Computed values

p(2×2)-reconstructed clean Si(100) with buckled dimers, one impact of a neutral 25 eV Ar atom, incident along the normal, on a line that passes 1.31 Å from Si 0.7 Å below the top and 0.90 Å from Si 1.4 Å below the top, slab at 0 K, at the moment of the greatest force on the projectile by r2SCAN molecular dynamics (remark: one trajectory, not a mean) → force on the projectile 19.8 eV/Å, distance from the projectile to the nearest Si atom 1.71 Å, depth of the projectile (below the host's highest atom, negative above it) -0.11 Å, kinetic energy of the projectile 12.21 eV
tetragonal SrAu<sub>2</sub>Si<sub>2</sub> (space group I4/mmm), r2SCAN structure by DFT (PBEsol) → product ρλ of resistivity and mean free path (constant mean free path, along a) 15.5 ×10⁻¹⁶ Ω m², product ρλ of resistivity and mean free path (constant mean free path, along c) 12.0 ×10⁻¹⁶ Ω m², product ρλ of resistivity and mean free path (constant mean free path, from the conductivity's mean over directions) 14.1 ×10⁻¹⁶ Ω m²
isolated neutral Cu–Xe diatomic system, lowest electronic state found, spin-unrestricted by scalar-relativistic Hartree-Fock (remark: unlike r2SCAN's) → net number of unpaired spins (0.4 Å apart) 3
amorphous HfO2 with 6.7 OH per nm², reaction Ru(tmm)(CO)3 → Ru(tmm)(CO)2* + CO (Ru(tmm)(CO)3 = tricarbonyl(trimethylenemethane)ruthenium) at a full inhibitor layer of acetic acid (bound by AcOH + OH* → C2H3O2* + H2O; 6.7 per nm²), 1.19 nm² cell, gas at 10 Pa by transition-state theory on optB88-vdW//r2SCAN+rVV10 (remark: not checked against measurements; a structure isn't fully relaxed; a surface atom is drawn up, over an unknown barrier; from a constrained structure, not a true saddle; one patch of a glass that a learned potential made; other bonds change too; the final products' energy is unknown; with estimated vibrations) → log10 of the net rate per site in s⁻¹, ignoring competing reactions (150 °C) -44.9, log10 of the net rate per site in s⁻¹, ignoring competing reactions (250 °C) -36.4, log10 of the net rate per site in s⁻¹, ignoring competing reactions (350 °C) -30.6
bare MgO(100), O atom (bonded to C, and to Mg of the surface; one of 2 alike) of intact adsorbed CO2, coverage 0.71 per nm² by r2SCAN on r2SCAN+rVV10 geometries → Bader charge of O (ground state) -1.28 e, Bader charge of O (with the core hole, counting its charge) -0.71 e, adsorbate's gain of Bader electrons with the core hole (which overstates the charge transfer) 0.28
2-atom Pt cluster on the bare α-Al<sub>2</sub>O<sub>3</sub>(0001) surface, unreacted with the surface by HSE06+D3(BJ)//r2SCAN+rVV10 (remark: the same calculation in r2SCAN+rVV10 missed its lab check; the flat form isn't level) → energy of the heaped or upright form less the flat-lying form 0.70 eV
cubic AlP, Cl<sub>i</sub> by DD-RSH-CAM (remark: a lower state may be missing; this method missed its lab check) → highest stable charge 1 e, lowest stable charge -1 e
gaseous Ga(C5Me5)Me2, name: dimethyl(pentamethylcyclopentadienyl)gallium by ωB97X-D3(BJ) → zero-point energy 8.026 eV
adsorbed Si atom on Ca-terminated CaSi(010) (CrB type), ideal cut, lowest-energy termination by DFT (r2SCAN) (remark: this method missed its lab check on pure metals' adatoms; uses lower magnetic states in which it wasn't relaxed) → migration barrier (along [001]) 1.41 eV, activation energy of diffusion, formation plus migration (along [001], stoichiometric crystal at 300 °C) 1.94 eV, migration barrier (across [001]) 1.62 eV, activation energy of diffusion, formation plus migration (across [001], stoichiometric crystal at 300 °C) 2.16 eV
cubic Mo (space group Im-3m), Ar–vacancy complex, Ar next to 14 Mo by DFT (r2SCAN) (remark: not checked against measurements) → binding energy of interstitial Ar to the vacancy (positive if they attract, without zero-point energy) 7.48 eV, binding energy of interstitial Ar to the vacancy (positive if they attract, with zero-point energy) 7.52 eV
interstitial H in amorphous Ga-Zn oxide (Ga:Zn = 2:1), mean over 12 sites with 2 Ga around the hydroxyl's O, Fermi level at the conduction band minimum, against ½H2 by hybrid DFT (HSE06) (remark: a learned potential made the glass; not checked against measurements) → formation energy (charge +1) 0.03 eV
amorphous phase of In-Ga-Zn-O with 2:1:2 cation stoichiometry, In atom (bonded to 4 O; to 5 O without the defect; 2.59 Å from the defect) at an O vacancy holding one H (charge +1; as H on metal; the missing O was bonded to 3 In and 1 Zn; nearest metals Zn at 1.8 Å, In at 2.2 Å, In at 2.4 Å, In at 2.6 Å and In at 3.2 Å) by DFT (r2SCAN) (remark: not checked against measurements; a learned potential made the glass; without the cell's charged background, about 0.2 eV higher per unit of positive charge; with the core hole its sign may differ) → initial-state In 1s binding-energy shift (relative to its element's mean in the defect-free film) 0.46 eV, initial-state In 1s binding-energy shift (relative to the same atom without the defect) 0.21 eV
the gas-phase dissociation BH3(OH2) → BH3 + H2O by B2GP-PLYP-D3(BJ)//ωB97X-D3(BJ) (remark: not checked against measurements) → bond dissociation energy at 0 K 0.41 eV
otherwise H-terminated 4H-SiC(11-20), reaction BH3(g) → BH2* + H* (dissociative adsorption; BH2 goes to the C atom and H to the Si atom) at two bonded surface atoms (bare Si and bare C), 1.07 nm² cell by RPBE//r2SCAN+rVV10 (remark: not checked against measurements; the adsorbed state is at another site) → adsorption energy before reaction (negative if bound) -0.50 eV
gas-phase reaction Mo(CO)5(OH2) → Mo(CO)4(OH2) + CO by ωB97M-V//PBE0-D3(BJ) (remark: this method missed its lab check) → bond dissociation enthalpy at 298 K 131.4 kJ/mol, Gibbs energy of reaction at 298 K and 1 bar 90 kJ/mol, Gibbs energy of reaction at 500 K and 1 bar 59 kJ/mol, Gibbs energy of reaction at 700 K and 1 bar 29 kJ/mol
InGaZnO<sub>4</sub> (amorphous, quench rate = 270 K/ps), O atom (bonded to 2 Ga and 2 Zn; 3.60 Å from the defect) at interstitial H (charge -1; as a hydroxyl; nearest metals Zn at 2.5 Å, In at 2.5 Å, In at 2.7 Å, Zn at 2.7 Å and Zn at 2.8 Å) by DFT (r2SCAN) (remark: such values missed their lab check; a learned potential made the glass; the structure isn't a minimum in HSE06; it may ionize in a larger cell; metals trap two of the electrons, and in HSE06 such forms are almost never as stable as charge +1; includes a lasting rearrangement of the glass) → quadrupole coupling C_Q of ¹⁷O 2.55 MHz, field-gradient asymmetry η 0.62
H-transfer step from adsorbed CH<sub>2</sub>C(C)C(CH<sub>3</sub>)CO to the Ru(10-15) surface, CH<sub>2</sub>C(C)C(CH<sub>3</sub>)CO* → CHC(C)C(CH<sub>3</sub>)CO* + H* by harmonic transition-state theory on optB88-vdW//rev-vdW-DF2 (remark: the same calculation in rev-vdW-DF2 missed its lab check on barriers; the barrier may be far too high, as the path may not begin at the reactant's lowest pose) → log10 of the forward rate constant in s⁻¹ (200 °C) 5.9, log10 of the forward rate constant in s⁻¹ (300 °C) 7.3, log10 of the forward rate constant in s⁻¹ (400 °C) 8.4, log10 of the backward rate constant in s⁻¹ (300 °C, per site at unit coverages) 6.5
amorphous phase of In-Ga-Zn-O with 5:1:3 cation stoichiometry, O atom (bonded to 2 In and 2 Zn at 1.95 to 2.35 Å), defect-free, quenched sample 4 by r2SCAN with semicore states (remark: such values missed their lab check; a learned potential made the glass) → quadrupole coupling C_Q of ¹⁷O 2.29 MHz
2H-WSe<sub>2</sub> (space group P6<sub>3</sub>/mmc), C<sub>i</sub> by r2SCAN+rVV10 (remark: the spin is unsure; a lower state may be missing) → unpaired electrons (charge +1) 1, unpaired electrons (charge 0) 0.0, unpaired electrons (charge -1) 1, unpaired electrons (charge -2) 0.0, local moment on the C atom (charge +1, in its PAW sphere) 0.03 μB, local moment on the C atom (charge -1, in its PAW sphere) 0.02 μB
polar Pca2₁ phase of HfO<sub>2</sub> with 6.25 cat.% Sc and compensating vacancies on 1.56% of O sites, (001) film at +2% biaxial strain, one quasi-random Hf30Sc2O63 cell by DFT (PBEsol) (remark: not checked against measurements) → mean static permittivity (at fixed strain) 24.6, static permittivity normal to the film (at fixed strain) 24.6, mean optical permittivity 5.09, static permittivity along the long axis a (at fixed strain) 21.3, static permittivity along b (at fixed strain) 27.7, static permittivity along the polar axis c (at fixed strain) 24.6
isolated neutral Mn–Zn diatomic system, lowest electronic state found, spin-unrestricted by scalar-relativistic LDA (remark: unlike r2SCAN's) → net number of unpaired spins (0.6 Å apart) 1, net number of unpaired spins (0.9 Å apart) 1, net number of unpaired spins (1.6 Å apart) 3
zincblende GaP, Si<sub>i</sub>, in the lowest form on its migration path by hybrid DFT (HSE06) (remark: a rival form or path lies close; not checked against measurements) → relaxation volume (charge +2, Fermi level at the valence band top) 21.8 Å³, relaxation volume (charge +2, Fermi level at the conduction band bottom) 15.3 Å³
gaseous [ScEt3]2 by PBE0-D3(BJ) → shortest Sc-C distance (centre to ligand) 2.198 Å, longest Sc-C distance (centre to ligand) 2.366 Å, intrinsic atomic orbital charge on the central Sc 1.29 e, Bader charge on the central Sc 1.86 e, distance between the two central atoms 3.063 Å
oxidation of the Si-Si linkage in Si(SiH<sub>3</sub>)(OH)<sub>2</sub>-SiH<sub>3</sub> (a molecular model of silicon) in aqueous media with H<sub>2</sub>O<sub>2</sub> as the oxidant, 3 further explicit waters, etchant at 1 mol/L, multistep oxidation by ωB97M-V/SMD//B3LYP-D4 (remark: this method missed its lab check) → gas-phase electronic part of the Gibbs energy barrier at 25 °C -8.8 kJ/mol, continuum solvation part of the Gibbs energy barrier at 25 °C 40.5 kJ/mol, zero-point part of the Gibbs energy barrier at 25 °C 1.6 kJ/mol, thermal enthalpy part of the Gibbs energy barrier at 25 °C -0.3 kJ/mol, entropic (-TΔS) part of the Gibbs energy barrier at 25 °C 53.7 kJ/mol